Simulation summary

Q: What does rev-vdW-DF2 on r2SCAN+rVV10 geometries give for one Ti atom on free-standing monolayer 1T-PtS2 with one S vacancy in the upper face (remark: not checked against measurements; the top is a crossing of two electronic states; a trap on the path costs more to leave; from below, a trap on the path costs more to leave; assumes that the spin changes freely)?
A: The barrier to pass through the sheet from where it lands (from above) is 2.20 eV and the barrier to pass through the sheet from where it lands (from below) is 0.18 eV.

Q: What does HSE06+rVV10 on r2SCAN+rVV10 geometries give for one Al atom on free-standing single-layer h-BN with one missing B atom, under 2% biaxial tensile strain (remark: not checked against measurements; the saddle is unconfirmed; leaving the opening costs more)?
A: The barrier to pass through the sheet from where it lands is 0.00 eV.

Q: What does RPBE on r2SCAN+rVV10 geometries give for one Zn atom on free-standing pristine monolayer 1T-HfSe2 (remark: not checked against measurements; may not be converged)?
A: The barrier to pass through the sheet from where it lands is 2.77 eV.

Q: What does HSE06+rVV10 on r2SCAN+rVV10 geometries give for one Bi atom on suspended single-layer h-BN with a double vacancy (remark: not checked against measurements; leaving the opening costs more)?
A: The barrier to pass through the sheet from where it lands is 2.57 eV.

Task: estimate the HSE06+rVV10 on r2SCAN+rVV10 geometries result for one W adatom on free-standing monolayer 1H-MoS$_2$ with a pore made by emptying the three S columns around one ring (remark: not checked against measurements; may not be converged; leaving the opening costs more).
Answer: barrier to pass through the sheet from where it lands 2.34 eV

Q: What does r2SCAN+rVV10 give for one Rh atom on free-standing monolayer 1H-MoSe2 with a vacancy of one Mo and all its six Se neighbours (remark: not checked against measurements; the empty opening is metastable; the atom falls into the opening, which then holds it; a hop in from further out wasn't calculated; leaving the opening costs more)?
A: The barrier to pass through the sheet from where it lands is 0.00 eV.

Task: estimate the r2SCAN+rVV10 result for individual Bi atom on a free-standing 1H-MoTe$_2$ membrane with a single-atom Mo vacancy (remark: not checked against measurements; a trap on the path costs more to leave; leaving the opening costs more).
Answer: barrier to pass through the sheet from where it lands 1.24 eV

Task: estimate the rev-vdW-DF2 on r2SCAN+rVV10 geometries result for an In adatom on a free-standing 1H-MoS$_2$ monolayer with a single top-side S vacancy, biaxially stretched by 4% (remark: not checked against measurements; assumes that the spin changes freely).
Answer: barrier to pass through the sheet from where it lands (from above) 4.45 eV and barrier to pass through the sheet from where it lands (from below) 4.28 eV